First-principles data

Within PBEsol, stannite Cu2HgSnTe4 (+1.2% uniaxial strain along [001]) is found to have a mean atomic volume of 29.6 A^3/atom.
Within TASK, In4SSe3Te2 (R3m) (on the lattice of Sb4SSe3Te2) is found to have a density of states N(E) averaged over approximately E$_{F}$ ± 0.2 eV of 0.080 states/eV per atom.
SnSb (Pmna) was studied in r2SCAN, where its unit cell dimension a equals 5.887 Å, its lattice constant b equals 24.39 Å, its unit-cell parameter c equals 3.166 Å, its theoretical density equals 7.029 g/cm3 and its average nearest-neighbor distance equals 3.079 Å. Measurements on SnSb (phase not stated) find a density of 6.94 g/cm³.
Ta$_{2}$Ti$_{2}$WRu$_{3}$ (P4mm, #99) was studied in rMS-RPBEl, where its formation enthalpy equals -0.47 eV per atom.
Within HSE06, CsCl-type CoGa (under uniaxial strain of +3.6% in the [001] direction, other dimensions fixed) is found to have a calculated band-gap energy of 0.00 eV.
Within r2SCAN, MnCo$_{4}$Ga$_{3}$ (Pmmm, #47) (remark: doubtful) is found to have a magnetic moment of 0.63 Bohr magnetons per atom.
NbWNi$_{2}$Rh$_{2}$ (Imm2, #44) was studied in r²SCAN+rVV10 (remark: doubtful: it includes the strain energy of another functional's geometry), where its formation enthalpy equals -0.06 eV per atom.
Within r2SCAN, HfTiGe (P4/nmm, #129) (biaxially strained by +3% in the (110) plane, cell otherwise fixed) is found to have an average nearest-neighbor distance of 2.741 Å, a minimum first-shell coordination distance d$_{min}$ of Hf of 2.781 Å and a longest center-to-vertex distance in the Hf coordination polyhedron of 2.872 Å.